DFT results

formula & system & method & result \\
\hline
RuOF$_{4}$ + TiCl$_{4}$ → RuOClF$_{3}$ + TiCl$_{3}$F ligand-exchange transition state in the gas phase & singlet path & ωB97X-D3(BJ) & Ti-F distance (forming bond) 2.24 Å; Ti-F Mayer bond order (forming bond) 0.22 \\
pre-reactive complex for gas-phase ligand exchange between TiH$_{3}$F and BH$_{3}$ to form TiH$_{4}$ and BH$_{2}$F & singlet & ωB97X-D3(BJ) & Ti-F distance (bond that the reaction breaks) 1.75 Å; Ti-F Mayer bond order (bond that the reaction breaks) 0.97; B-H distance (bond that the reaction breaks) 1.27 Å; B-H Mayer bond order (bond that the reaction breaks) 0.68; Ti-H distance (bond that the reaction forms) 1.93 Å; Ti-H Mayer bond order (bond that the reaction forms) 0.29 \\